Simulation summary

monoclinic hafnium oxide [#14], Ag in an interstitial position (Ag<sub>i</sub>), charge 0, spin 1/2, about C1 symmetry, nucleus: Ag with 3 O at 2.13 to 2.32 Å and 4 Hf at 2.57 to 2.83 Å, part of the defect and with the most spin | r²SCAN on HSE06 geometries (remark: transition-metal guests' couplings missed their lab check; this charge is never the stable one) | b(¹⁰⁷Ag) (A∥ = a + 2b): -10.7 MHz
4H-silicon carbide [#186], Ag-on-Si substitution (Ag<sub>Si</sub>), 4H polytype, charge 0, spin 3/2, on the hexagonal site of Si, about C3v symmetry, nucleus: Ag with 4 C at 2.14 to 2.15 Å, part of the defect and with the most spin | r²SCAN on HSE06 geometries (remark: transition-metal guests' couplings missed their lab check; the orbital term is left out, and may be large) | b(¹⁰⁷Ag) (A∥ = a + 2b): 0.00 MHz